Simulation summary

[r2SCAN+rVV10] N14Si86 glass (mass density 2.564 g cm⁻³) (remark: a learned potential made the glass): harmonic heat capacity at 100 K = 0.271 J/g·K, harmonic heat capacity at 150 K = 0.434 J/g·K, harmonic heat capacity at 200 K = 0.561 J/g·K, harmonic heat capacity at 250 K = 0.652 J/g·K, harmonic heat capacity at 300 K = 0.718 J/g·K, harmonic heat capacity at 400 K = 0.802 J/g·K